Calculated properties

At the DFT (PBEsol) level, Ta3NbN4O4 in #8 (+3% equibiaxial strain in (001)) shows a mean electron mass of 1.11 m_e. According to PBE0@PBE, In3GaAl2N6 in #156 has a calculated band gap of 1.80 eV. According to DFT (PBE), CeTi2Ga2Sb in P4mm (at 2 GPa) has a lattice constant a of 4.054 Å, a lattice constant c of 7.663 Å, a density of 6.554 g/cm³ and a mean distance to the nearest neighbour of 2.765 Å. At the SevenNet-l3i5 (machine-learned potential) level, BaPbHf2O6 in Pmm2 shows a lowest optical phonon at the zone centre (negative if imaginary) of 34.37 cm⁻¹. According to DFT (r2SCAN), Be2PdZnAl2 in #6 has a density of states within about 0.4 eV of the Fermi level of 0.294 states/eV per atom. At the PBE+U level, Fe2As3O10 in P21/m shows a largest spin moment on one atom of 4.090 μB. At the DFT (PBE) level, ordered AlAs0.75Sb0.25 in #160 shows a mean electron mass of 0.10 m_e. At the DFT (r2SCAN) level, Ba5Nb2V2O15 in P-3m1 shows a net moment of 0.00 μB/atom.